When Y2Mg2Fe in I4/mmm, no. 139 is calculated with r2SCAN, the plasma frequency is 3.43 eV, the rms Fermi velocity is 3.84 ×10⁵ m/s, the resistivity times mean free path is 20.1 ×10⁻¹⁶ Ω m², the lowest plasma frequency is 2.76 eV, the highest plasma frequency is 3.73 eV and the resistivity times mean free path along best axis is 18.9 ×10⁻¹⁶ Ω m².
When MnRuRh6 in P4/mmm, no. 123 is calculated with r2SCAN, the plasma frequency is 4.86 eV, the rms Fermi velocity is 3.66 ×10⁵ m/s, the resistivity times mean free path is 8.72 ×10⁻¹⁶ Ω m², the lowest plasma frequency is 4.51 eV, the highest plasma frequency is 5.02 eV and the resistivity times mean free path along best axis is 8.49 ×10⁻¹⁶ Ω m².
We ran r2SCAN on MgNi2RhC in P4/mmm, no. 123 and found that its plasma frequency is 3.55 eV, its rms Fermi velocity is 3.11 ×10⁵ m/s, its resistivity times mean free path is 13.6 ×10⁻¹⁶ Ω m², its lowest plasma frequency is 3.38 eV, its highest plasma frequency is 3.86 eV and its resistivity times mean free path along best axis is 10.9 ×10⁻¹⁶ Ω m².
When SrRh3C in Pm-3m is calculated with r2SCAN, the plasma frequency is 4.02 eV, the rms Fermi velocity is 3.79 ×10⁵ m/s, the resistivity times mean free path is 13.9 ×10⁻¹⁶ Ω m² and the spin polarisation of current is -24 %.
We ran r2SCAN on SrTiNbIr2 in I-4m2, no. 119 and found that its plasma frequency is 2.89 eV, its rms Fermi velocity is 3.33 ×10⁵ m/s, its resistivity times mean free path is 20.3 ×10⁻¹⁶ Ω m², its lowest plasma frequency is 2.83 eV, its highest plasma frequency is 3.01 eV and its resistivity times mean free path along best axis is 17.4 ×10⁻¹⁶ Ω m².
We ran r2SCAN on HfTaSi2As2 in P4mm and found that its plasma frequency is 3.79 eV, its rms Fermi velocity is 6.27 ×10⁵ m/s, its resistivity times mean free path is 23.1 ×10⁻¹⁶ Ω m², its lowest plasma frequency is 2.05 eV, its highest plasma frequency is 4.41 eV and its resistivity times mean free path along best axis is 17.4 ×10⁻¹⁶ Ω m².
When Sc5Zn2Te in I4/mcm is calculated with r2SCAN, the plasma frequency is 1.85 eV, the rms Fermi velocity is 2.21 ×10⁵ m/s, the resistivity times mean free path is 35.0 ×10⁻¹⁶ Ω m², the lowest plasma frequency is 1.53 eV, the highest plasma frequency is 2.37 eV and the resistivity times mean free path along best axis is 23.0 ×10⁻¹⁶ Ω m².
When Ag2Ga8Al in C2/m, no. 12 is calculated with r2SCAN, the plasma frequency is 5.32 eV, the rms Fermi velocity is 8.49 ×10⁵ m/s, the resistivity times mean free path is 15.7 ×10⁻¹⁶ Ω m², the lowest plasma frequency is 4.68 eV, the highest plasma frequency is 6.19 eV and the resistivity times mean free path along best axis is 11.8 ×10⁻¹⁶ Ω m².
We ran r2SCAN on CaYAg10 in Pmmm, no. 47 and found that its plasma frequency is 5.34 eV, its rms Fermi velocity is 6.92 ×10⁵ m/s, its resistivity times mean free path is 13.5 ×10⁻¹⁶ Ω m², its lowest plasma frequency is 4.20 eV, its highest plasma frequency is 6.74 eV and its resistivity times mean free path along best axis is 9.50 ×10⁻¹⁶ Ω m².
When VFeRu2 in Fm-3m is calculated with r2SCAN, the plasma frequency is 3.82 eV, the rms Fermi velocity is 4.99 ×10⁵ m/s, the resistivity times mean free path is 18.0 ×10⁻¹⁶ Ω m² and the spin polarisation of current is -6 %.
We ran r2SCAN on Y2CoNiZn in Imm2, no. 44 and found that its plasma frequency is 2.94 eV, its rms Fermi velocity is 3.30 ×10⁵ m/s, its resistivity times mean free path is 20.9 ×10⁻¹⁶ Ω m², its lowest plasma frequency is 2.37 eV, its highest plasma frequency is 3.81 eV and its resistivity times mean free path along best axis is 14.0 ×10⁻¹⁶ Ω m².
When La3Ag2In2 in C2/m, no. 12 is calculated with r2SCAN, the plasma frequency is 2.14 eV, the rms Fermi velocity is 3.00 ×10⁵ m/s, the resistivity times mean free path is 35.9 ×10⁻¹⁶ Ω m², the lowest plasma frequency is 1.75 eV, the highest plasma frequency is 2.47 eV and the resistivity times mean free path along best axis is 28.7 ×10⁻¹⁶ Ω m².